Calculated properties

Compound, Symmetry, Case, Theory, Remark, Result, experiment
O₂SnSr, "Pmmn, orthorhombic", -, GGA-PBEsol, -, cell volume per atom 20 A^3/atom, -
Ta₇W, "Cmmm, orthorhombic", -, EAM (force field), -, bulk elastic modulus 204 GPa, -
O₄PtTe, "I4̄, tetragonal", -, GGA-PBEsol, -, cell volume per atom 15 A^3/atom, -
Hf₂IrPd, "I4/mmm, tetragonal", -, mTASK, -, electronic density of states near the Fermi level (within about 0.2 eV) 0.665 states/eV per atom; mean carrier speed at the Fermi energy 5.399 10⁵ m/s, -
AcF₂I, "P3̄m1, trigonal", "ε_[11̄00] = -0.8%, uniaxial", r²SCAN+D3(BJ), without LO-TO splitting, highest optical phonon frequency at Γ 334 1/cm, -
AlIn₄P₂Sb₃, "Cm, monoclinic", +1% biaxial strain parallel to (001), HSE, -, calculated E_g^dir 0.706 eV, -
RuScZnZr, "F4̄3m, cubic", -, MACE-MPA-0 (machine-learned potential), without LO-TO splitting, highest optical phonon frequency at Γ 207 1/cm, -
NbWV2Si4, Pmm2, -, PET-MAD-S 1.6 (machine-learned potential), doubtful: it relaxed to a cell whose proportions differ from the given one's by over 8%; without LO-TO splitting, highest optical phonon frequency at Γ 425 1/cm, -
Mg2AuIn, P4/mmm, -, HSE, -, calculated VBM–CBM gap 0.0 eV, -
Hf₃Sc₂Zn, "P4/mmm, tetragonal", -, HSE, -, calculated VBM–CBM gap 0.0 eV, -
hafnon (HfO₄Si), -, "+1.5% [001] uniaxial strain, lateral dimensions fixed", B3PW91, -, calculated VBM–CBM gap 7.4 eV, unstrained HfO4Si (amorphous): band gap = 6.0 eV
Al₂GaInN₄, "I4̄2m, tetragonal", +2.4% biaxial (001) strain at constant perpendicular cell length, GGA-PBEsol, without LO-TO splitting, highest optical phonon frequency at Γ 618 1/cm, -
Li6OTe2, P-3m1, -, r²SCAN, -, crystal density 3.517 g/cm³; average nearest-neighbor distance 2.138 Å; lattice parameter a 6.033 Å; cell parameter along the c axis 4.687 Å; first-shell ⟨d⟩ at the Li site 1.919 Å, -
LiAgAl2Te4, I-4, -, GGA-PBEsol, -, cell volume per atom 30 A^3/atom, -
AgLiTi₄, "P4/mmm, tetragonal", -, AM05, -, cell volume per atom 17 A^3/atom, -
BaPb₂, "P3̄m1, trigonal", -, r²SCAN, -, calculated VBM–CBM gap 0.0 eV, -